First-principles data

Formula; Symmetry; Case; Theory; Result
W₂Mo₅; #166; -; r2SCAN meta-GGA; "reflectance (450 nm) 60 %; reflectance (550 nm) 58 %; reflectance (633 nm) 59 %; reflectance (650 nm) 58 %"
Y3Mg3Ir2Cu; P-62m; -; r2SCAN meta-GGA; "mean Bader charge (Y) 1.60 e; mean Bader charge (Mg) 1.38 e; mean Bader charge (Ir) -3.01 e; mean Bader charge (Cu) -2.93 e"
Ca3Ni6Sb5; Pmmn; -; r2SCAN meta-GGA; volume 19.2 Å³/atom
YNi₆Ga₆; #71; -; r2SCAN meta-GGA; "mean Bader charge (Y) 1.66 e; mean Bader charge (Ni) -0.38 e; mean Bader charge (Ga) 0.10 e"
C₁₂H₈Hg₂I₄N₆; #2; -; HSE06 hybrid DFT; "calculated least direct gap 2.03 eV; calculated band gap with spin-orbit coupling 1.81 eV; calculated least direct gap with spin-orbit coupling 1.87 eV"
Ba₂Ca₂BiSbN; #107; -; r2SCAN+rVV10; "mean Bader charge (Ba) 1.27 e; mean Bader charge (Ca) 1.39 e; mean Bader charge (Bi) -1.69 e; mean Bader charge (Sb) -1.81 e; mean Bader charge (N) -1.82 e"
CuRhSe4; C2/m; -; r2SCAN meta-GGA; "reflectance (450 nm) 54 %; reflectance (550 nm) 58 %; reflectance (633 nm) 60 %; reflectance (650 nm) 60 %"
Co₂PaOsO₈; #65; -; r2SCAN+U shifted to the HSE06 gap; "refractive index at 589 nm (along a) 4.99; refractive index at 589 nm (along b) 2.98; refractive index at 589 nm (along c) 2.94"
anti-cotunnite Mg₂Sn; -; 119Sn Mössbauer spectrum; r2SCAN meta-GGA; "isomer shift against CaSnO3 or SnO2 (Sn) 1.89 mm/s; quadrupole splitting (Sn) -0.38 mm/s; field gradient Vzz (Sn) 4.05 ×10²¹ V/m²; field gradient's asymmetry (Sn) 0.91"
Zr₂NiSb; #11; -; r2SCAN meta-GGA; calculated band gap with spin-orbit coupling 0.00 eV
K₃YBi₂Te₆; #12; -; r2SCAN+rVV10; "electrons per atom (filled shells, Te 5s) 1.8; band centre from the valence band top (filled shells, Te 5s) -9.84 eV; electrons per atom (filled shells, Te 5p) 4.8; band centre from the valence band top (filled shells, Te 5p) -1.34 eV"
Mo3PdN; Cmmm; -; r2SCAN meta-GGA; volume 13.4 Å³/atom